rev-vdW-DF2//r²SCAN+rVV10 gives pentakis(dimethylamido)tantalum adsorbed on methylated amorphous SiO2 as a model for SiOCH, with 2.8 Si–CH3 nm⁻² and 1.4 OH nm⁻² (1.45 nm² cell) (remark: not checked against measurements; one patch of a glass that a learned potential made; the slab may have a lower form) a molecular adsorption energy (negative if bound) of -0.87 eV.